Calculated properties

Crystal; Symmetry; Functional; B0 [GPa]
Ga3Fe2Mn; Cmmm, no. 65; PET-OMat-S (machine-learned potential); 98